Task: estimate the r2SCAN+rVV10 result for PtS [No. 84].
Answer: theoretical density 11.08 g cm⁻³, energy relative to competing phases 15 meV per atom and cohesive energy of the solid 5.10 eV/atom
As measured, PtS (P42/mmc) has a cohesive energy of 4.77 eV per atom (heats of formation). As measured, PtS (cooperite, P42/mmc) has a density of 10.254 g/cm³ (X-ray).